Computed values

formula & system & theory & remark & a [angstrom] & lattice parameter b [angstrom] & cell parameter along the c axis [angstrom] & unit-cell volume per formula unit (V/Z) [Å³] & largest departure of a unit-cell angle from 90° [deg] \\
\hline
anatase TiO2 & (101) film at -1% biaxial strain, space group C2/m, the ideal anatase cell's axes & PBEsol & not checked against measurements & 3.793 & 3.732 & 9.498 & 33.61 & 1.0 \\